DFT results

Calculations on Au1 C4 Cu1 Rb2 (P4/mmm) ((3+3) SL) with DFT (PBEsol) yield a median energy of the optical transitions of 4.416 eV.